First-principles data

1. MoCl5 adsorbed on the clean La2O3(0001) surface of the hexagonal phase, undissociated, 0.83 molecules/nm²: r2SCAN+rVV10 slab deformation energy 1.91 eV, deformation energy of the adsorbate 1.43 eV, E_int between the deformed adsorbate and surface -6.96 eV, nonlocal dispersion contribution to the adsorption energy -0.62 eV, ΔZPVE upon adsorption 0.03 eV, top harmonic vibrational wavenumber of the adsorbate 752 cm-1